Simulation summary

With LDA, we obtain for SrHe2TiF6 (space group Fm-3m) (on the lattice of CaHe2TiF6) (remark: without LO-TO splitting) a top zone-centre optical mode of 752 1/cm.